| crystal | space group | case | method | remark | result |
|---|---|---|---|---|---|
| gaseous SiCl2BrI | - | name: bromodichloroiodosilane | binary-encounter-Bethe (BEB) theory on Hartree-Fock orbitals with an ωB97M-V threshold | not checked against measurements | maximum total electron-impact ionization cross section 17.2 Å²; peak position of the electron-impact ionization cross section 64 eV |
| electron-attachment-induced cleavage of vapor-phase SiH₃O into neutral SiH₃ and the atomic oxygen anion | - | parent molecule: siloxy radical | B2GP-PLYP-D3(BJ)//ωB97X-D3(BJ) | not checked against measurements | Eth (thermochemical, 0 K) 3.12 eV |
| the gas-phase ligand exchange Pt(MeCp)(CH3)3 + SiH2I2 → Pt(MeCp)(CH3)2I + SiH2ICH3 | - | - | PBE0-D3(BJ)//ωB97X-D3(BJ) | not checked against measurements | reaction enthalpy ΔHr (298 K) -47.8 kJ mol⁻¹ |
| monoclinic HfO2 | P21/c | Nb on Hf's site next to a vacancy of O, on the O site with 4 Hf neighbours at a mean 2.20 Å, net spin 2 μB at charge -1 and 1 μB at charge -2 | r²SCAN | from an extrapolated curve; such values missed their lab check | energy released on relaxing charge state -2 from the equilibrium geometry of charge state -1 to its own 0.64 eV; electron–phonon coupling strength (Huang–Rhys factor) in charge state -2, from the geometry of charge state -1 17 |
| P in place of one Ni atom in the top plane of the ferromagnetic Ni(100) surface | - | - | BEEF-vdW on rescaled rev-vdW-DF2 geometries | the same calculation in rev-vdW-DF2 missed its lab check on pure metals | E_f(P_Ni) vs. PH₃(g) − 3/2 H₂(g) and FM solid Ni -1.89 eV; segregation energy E_seg with respect to the same type of site at a depth of 5.2 Å (negative if this site is favoured) -0.84 eV |
| pristine Ru(0001) | - | reaction [C6H5N]H* + Hf(OtBu)4 → [C6H5N]Hf(OtBu)3* + tBuOH (Hf(OtBu)4 = tetrakis(tert-butoxo)hafnium) at a full inhibitor layer of aniline (bound by aniline → C6H6N* + ½ H2; 1.9 per nm²), supercell area 1.57 nm², p_gas = 10 Pa | transition-state theory on rev-vdW-DF2//r²SCAN+rVV10 | not checked against measurements; with estimated vibrations | log10 of the net rate per site in s⁻¹ at 150 °C, ignoring competing reactions -1.9; log10 of the net rate per site in s⁻¹ at 250 °C, ignoring competing reactions -2.3; log10 of the net rate per site in s⁻¹ at 350 °C, ignoring competing reactions -2.7 |
| hydroxyl-covered (0001) face of alpha-Al₂O₃ bearing 15.3 bridged OH groups per square nanometre | - | S atom (bonded to O of the surface; accepting 2 H bonds from O) of adsorbed atomic S, coverage = 0.73/nm2 | r²SCAN on r²SCAN+rVV10 geometries | - | ground-state partial charge on S from Bader analysis -0.22 e |
| amorphous In-Ga-Zn oxide (In:Ga:Zn = 2:3:1) | - | O atom (neighbours Ga at 1.86 Å (which has 3 O), Zn at 1.89 Å (3 O), In at 2.11 Å (5 O); 2.09 Å from the defect) at an O vacancy holding one H (charge +1; as H on metal; the missing O was bonded to 2 In, 1 Ga and 1 Zn; nearest metals Ga at 1.8 Å, In at 2.1 Å, Zn at 2.5 Å, In at 2.5 Å and In at 3.6 Å) | HSE06 ΔSCF on r²SCAN geometries | not checked against measurements; a learned potential made the glass; without the cell's charged background, about 0.2 eV higher per unit of positive charge | EB(O 1s) − ⟨EB(O 1s, defect-free film)⟩ 0.27 eV |
| IGZO | P2/m, monoclinic | Au dopant on a Ga site, ordered cation arrangement, net magnetization 1 μB (q = +1), 0 μB (q = 0) | HSE06 | such values missed their lab check | photoluminescence linewidth at 0 K for recombination of a conduction-band electron with the defect in charge state +1 0.45 eV |
| cyclo[C(CH₂CH₃)CH₂CH₂CHCH]* on Mo(110) | - | - | rev-vdW-DF2 | - | d_min(C–Mo), adsorbate C to surface Mo 2.23 angstrom; d_min(H–Mo), adsorbate H to surface Mo 2.01 angstrom; length of the longest C-C bond within the adsorbed species 1.54 angstrom; C–H bond distance in the adsorbate 1.17 angstrom |
| amorphous Si3N4 with 4.3 NH2 and 4.3 NH per nm², carrying the product of Mo(CO)6 → Mo(CO)5* + CO | - | reaction Mo(CO)5* + H2 → Mo(CO)5(H2) (which leaves the surface), 1.16 nm² supercell | r²SCAN+rVV10 | one patch of a glass that a learned potential made; the slab has a lower form | Mo–H separation at the saddle point for the bond that forms 2.56 angstrom; Mo–N separation at the saddle point for the bond that breaks 3.15 angstrom; TS imaginary frequency (lower bound) 100 cm-1; zero-point energy of the transition state less that of the separated reactants 0.07 eV |
| originally adsorbate-free Ge(100) with buckled dimer rows in p(2×2) order, with 4.7 HBr nm⁻² added by adsorption | - | reaction HBr(g) → HBr(surface, split or whole), 1.28 nm² surface cell | r²SCAN+rVV10 | this method missed its lab check on metals; a rebuilt layer, which a real surface needn't reach | average ΔE of reaction over the coverage range from zero to the present coverage -1.67 eV; average reaction energy from 3.1 per nm² to this coverage -0.63 eV |